Crystal	Case	Method	Remark	Relaxation energy (charge -1, from the geometry of charge -2) [eV]	Huang Rhys factor (charge -1, from the geometry of charge -2)	Effective phonon energy (charge -1, along the -1/-2 configuration coordinate) [meV]	Relaxation energy (charge -2, from the geometry of charge -1) [eV]	Huang Rhys factor (charge -2, from the geometry of charge -1)	Effective phonon energy (charge -2, along the -1/-2 configuration coordinate) [meV]
α-alumina	rhenium substitutional on aluminum, net spin moment: 1 μB for charge -1, 0 μB for charge -2	r2SCAN	such values missed their lab check	1.19	19	53	1.12	18	50